| crystal | space group | case | functional | remark | specific surface energy [J m-2] |
|---|---|---|---|---|---|
| Y3PdIn2Al3(10-10) surface | P-62m, no. 189 | 6.2-Å-thick slab | hybrid DFT (HSE06) | doubtful: it includes the strain energy of another functional's geometry | 1.29 |